Calculated properties

Q: What does HSE06-D3(BJ)//r2SCAN+rVV10 give for the reaction O-H* + MoF6 → O-MoF5* + HF on methylated amorphous SiO2 (a model of SiOCH), with 2.8 Si-CH3 and 1.4 OH per nm² (1.45 nm² cell) (remark: r2SCAN+rVV10 missed its lab check on barriers; one patch of a glass that a learned potential made; the slab may have a lower form)?
A: The activation barrier (from the adsorbed state) is 0.99 eV and the transition-state energy (relative to the separated reactants) is 0.43 eV.